Computed values

TiMo2Ga9 (Fmmm), on the lattice of TiMo2Al9 by r2SCAN meta-GGA -> lowest optical phonon at the zone centre (negative if imaginary) 49.42 cm⁻¹
Cu₂GaInSe₂Te₂ (C2, #5), biaxially strained by +3% in the (001) plane by DFT (PBEsol) -> lowest optical phonon at the zone centre (negative if imaginary) 55.03 cm⁻¹